Calculated properties

[HSE06 on r²SCAN geometries] amorphous multicomponent oxide with In, Ga and Zn cations in a mole ratio of 2:1:3, O atom (bonded to 2 In and 1 Zn; 3.17 Å from the defect) at an O vacancy (charge +2; the missing O was bonded to 2 In and 2 Zn; nearest metals Zn at 2.5 Å, Zn at 2.5 Å, In at 2.5 Å, In at 3.0 Å and Zn at 3.1 Å) (remark: such values missed their lab check; a learned potential made the glass): C_Q(¹⁷O) = -5.58 MHz
[PBEsol ΔSCF on r²SCAN+rVV10 geometries] clean (0001)-oriented α-Al2O3 surface, Cl atom (in BCl2; bonded to B, and to Al of the surface; one of 2 alike) of reacted BCl3 (split into BCl2 (on Al and O) and Cl (on Al)), coverage = 0.73/nm2 (remark: its lab check passed, but had no case like this; other products may be lower): BE(Cl 2p3/2) relative to E_vac of the surface prior to adsorption (single-line experimental calibration) = 204.92 eV
[ωB97M-V//ωB97X-D3(BJ)] the gas-phase dissociative electron attachment e⁻ + GeBr3I → GeBr2I⁻ + Br (remark: not checked against measurements): thermochemical onset at 0 K = -0.92 eV
[CCSD(T)//ωB97X-D3(BJ)] the gas-phase ion-pair formation e⁻ + FeOCl → FeO⁺ + Cl⁻ + e⁻ (remark: not checked against measurements; some of this molecule's thresholds have a large triples correction; a ground state's spin is unsure): thermochemical onset at 0 K = 9.13 eV